DFT results

When trigonal Hf2NbN3 (P-3m1) is calculated with DFT-r2SCAN, the net magnetic moment μ is 0.00 μB per atom.

We ran DFT-PBEsol on trigonal SrMgBiH (P3m1) and found that its net magnetic moment μ is 0.00 μB per atom.

When trigonal Na3H3TeSe2 (P3m1) is calculated with r2SCAN+rVV10, the net magnetic moment μ is 0.00 μB per atom.

We ran DFT-r2SCAN on hexagonal BaHgPb (P63/mmc) and found that its net magnetic moment μ is 0.00 μB per atom.

When monoclinic LiReO4 (lithium rhenate(VII)) (C2/m) is calculated with DFT-r2SCAN, the net magnetic moment μ is 0.00 μB per atom.

When galena (lead sulphide) is calculated with DFT-r2SCAN, the net magnetic moment μ is 0.00 μB per atom.

We ran DFT-r2SCAN on cubic LiMg2Au (F-43m) and found that its net magnetic moment μ is 0.00 μB per atom.

We ran DFT-r2SCAN on Na2AgBi (R3m) and found that its net magnetic moment μ is 0.00 μB per atom.